DFT-LDA run on La6ZnBi2 (10-10) (space group P-62m, No. 189), 22.4 Å thick finished: calculated energy gap = 0.00 eV